{"formula": "NiSi", "sg": "Pnma", "case": "free-standing 1.11 nm thick (001) film, 16 atomic layers, both faces Si-terminated and cut 0.59 Å above the next Ni layer, with 5.9 F atoms/nm² adsorbed in an ordered layer on the top face", "xc": "PBEsol on rescaled r2SCAN geometries", "remark": "not checked against measurements", "surface binding energy per adsorbed F atom with respect to ½ F2 (negative if favourable, not ZPE-corrected) [eV]": -4.42}
{"formula": "Mo", "sg": "Im-3m", "case": "free-standing 2.9 nm thick (110) film, 13 atomic layers, with 7.1 F atoms/nm² adsorbed in an ordered layer on the top face", "xc": "RPBE on rescaled r2SCAN geometries", "remark": "not checked against measurements", "surface binding energy per adsorbed F atom with respect to ½ F2 (negative if favourable, not ZPE-corrected) [eV]": -3.80}